Calculated properties

| crystal | space group | theory | remark | result |
|---|---|---|---|---|
| MoAl5 | P-62m | HISS | - | calculated energy band gap 0.00 eV |
| LaScIn4 | P6/mmm | HSE06 | - | calculated energy band gap 0.00 eV |
| SO3 | P21/c | SevenNet-l3i5+D3(BJ) (machine-learned potential) | - | lowest ω_opt(Γ) (< 0 if imaginary) 34.70 1/cm |
| Mg2ScPd2 | C2/m | r²SCAN | - | lowest ω_opt(Γ) (< 0 if imaginary) 83.94 1/cm |
| SrNb2O6 | Pbam | PBE0-1/3 | - | Debye temperature from elastic constants 485.0 K |
| SrGaB2S6 | R-3 | PBEsol | - | mean atomic volume 21.0 Å³/atom |
| NaZn2GaO4 | I-42m | PBEsol | - | B_0 114 GPa |
| Mn2FeCoAl8 | I4/mmm | HSE06 | doubtful | mean atomic volume 12.9 Å³/atom |